At the GGA-PBEsol level, C₂Ca-II shows a closest interatomic contact involving calcium of 2.541 Å.